Simulation summary

r²SCAN predicts that Ti2Mo3Si3 (No. 72) has a formation enthalpy of -0.62 eV per atom.

r²SCAN predicts that the (010) facet of Zr2RhAu6 (No. 12) (3.8 Å thin film) has a DOS near EF (about ±0.2 eV) of 0.383 states/eV per atom.

MACE-MPA-0 (machine-learned potential) predicts that the (001) facet of Y6CoCu5 (No. 71) (14.4 Å thin film) has an E_surf of 0.95 J/m2.

SG4 predicts that the (001) surface of Au2Cu3 (Immm) (14.6 Å film) has a DOS near EF (about ±0.2 eV) of 0.301 states/eV per atom.

HSE12s gives the (10-11) facet of SrMg2P2O8 (No. 147) (7.8 Å thin film) an IP of 7.82 eV.

PBEsol predicts that CrNi5Zn4 (No. 123) has a lowest q = 0 optical phonon frequency ν_opt (minus sign if imaginary) of 69.40 cm-1.

LDA predicts that the (10-10) facet of Ba2SrS3 (No. 164) (7.6 Å thin film) has a conduction band minimum below the vacuum level of 3.01 eV.

r2SCAN+SOC gives the (10-10) facet of Mg3Y3PtPd2 (No. 189) (12.6 Å thin film) (remark: doubtful: it includes the strain energy of another functional's geometry) an E_surf of 1.22 J/m2.